LDA predicts that the (110) surface of Heusler Ni2MnSn (space group Fm-3m) (4.3 Å film) (remark: doubtful: it includes the strain energy of another functional's geometry) has a surface formation energy of 1.89 J/m2.

PBE predicts that Al2NiCo(110) (space group P4/mmm) (8.0 Å film) (remark: doubtful: it includes the strain energy of another functional's geometry) has a surface formation energy of 1.76 J/m2.

r2SCAN gives HfTaNbC3 (space group I4mm) a heat of formation of -0.87 eV/atom.

PET-MAD-S 1.6 (machine-learned potential) gives AlAg2F5 (space group P4/mmm) a V/N of 13.7 Å3/atom.

PBEsol predicts that ZnGaInO4(11-20) (space group R3m) (8.3 Å film) has a theoretical VBM–CBM gap of 1.36 eV. In the lab, bulk ZnGaInO4 (R-3m) shows a band gap of 3.5 eV (single crystal).

revPBE gives Al4GaInSc2O12 (space group P1) (remark: doubtful) a harmonic average of the effective mass of holes over crystal directions of 5.256 m_e.

MACE-MPA-0 (machine-learned potential) predicts that ZnMg3S4 (space group P-6m2) has a heat of formation of -1.20 eV/atom.

PBE predicts that a Sb atom occupying a Pb lattice site in tetragonal TiPbO3 (12.5% Sb) has an a-axis length of 3.855 Å, a unit cell dimension c of 4.709 Å, a ⟨dNN⟩ (dopant site, 4-fold coordination) of 2.135 Å and a per-atom volume change ΔV/V0 of -0.424 %.